Calculated properties

[r2SCAN] indium zinc oxide (amorphous, 2 In per 1 Zn), O atom (bonded to 4 In; 2.82 Å from the defect) at an O vacancy with one H 3.1 Å away (charge -1; as H on metal; the missing O was bonded to 3 In; the metals nearest to the vacant site are In at 1.5 Å, In at 2.1 Å, In at 2.4 Å, Zn at 2.4 Å and In at 3.6 Å) (remark: not checked against measurements; a learned potential made the glass; it may ionize in a larger cell; metals trap two of the electrons, and in HSE06 such forms are almost never as stable as charge +1; includes a lasting rearrangement of the glass; without the cell's charged background, about 0.2 eV higher per unit of positive charge; with the core hole its sign may differ): initial-state O 1s core-level shift (CLS) from the mean O binding energy in the defect-free film = -0.27 eV, ΔE_B(O 1s, initial state) with respect to the same site in the defect-free cell = -0.40 eV
[r2SCAN] gallium zinc oxide (amorphous, 1 Ga per 1 Zn), O atom (bonded to 1 Ga and 3 Zn; 2.51 Å from the defect) at an O vacancy with one H 2.2 Å away (charge -1; as H on metal; the missing O was bonded to 2 Ga and 2 Zn; the metals nearest to the vacant site are Ga at 1.4 Å, Ga at 1.6 Å, Zn at 2.1 Å, Zn at 2.6 Å and Zn at 2.7 Å) (remark: not checked against measurements; a learned potential made the glass; metals trap two of the electrons; without the cell's charged background, about 0.2 eV higher per unit of positive charge; with the core hole its sign may differ): initial-state O 1s core-level shift (CLS) from the mean O binding energy in the defect-free film = 0.39 eV, ΔE_B(O 1s, initial state) with respect to the same site in the defect-free cell = -0.41 eV
[r2SCAN] indium zinc oxide (amorphous, 1 In per 2 Zn), O atom (bonded to 1 In and 3 Zn; 3.06 Å from the defect) at an O vacancy holding two H (charge 0; as two H on metals; the missing O was bonded to 1 In and 3 Zn; nearest metals Zn at 1.9 Å, Zn at 2.0 Å, In at 2.1 Å, Zn at 2.7 Å and Zn at 2.9 Å) (remark: not checked against measurements; a learned potential made the glass; with the core hole its sign may differ): initial-state O 1s core-level shift (CLS) from the mean O binding energy in the defect-free film = 0.12 eV, ΔE_B(O 1s, initial state) with respect to the same site in the defect-free cell = -0.30 eV
[r2SCAN] low-density amorphous structure of InGaZnO4 at 4.75 grams per cubic centimetre, O atom (bonded to 2 In and 1 Ga; 2.55 Å from the defect) at an O vacancy holding one H (charge -1; as H on metal; the missing O was bonded to 3 In; nearest metals In at 1.7 Å, In at 1.7 Å, In at 2.2 Å, Zn at 3.1 Å and Zn at 3.3 Å) (remark: not checked against measurements; a learned potential made the glass; it may ionize in a larger cell; metals trap two of the electrons, and in HSE06 such forms are almost never as stable as charge +1; without the cell's charged background, about 0.2 eV higher per unit of positive charge; with the core hole its sign may differ): initial-state O 1s core-level shift (CLS) from the mean O binding energy in the defect-free film = -0.71 eV, ΔE_B(O 1s, initial state) with respect to the same site in the defect-free cell = -0.23 eV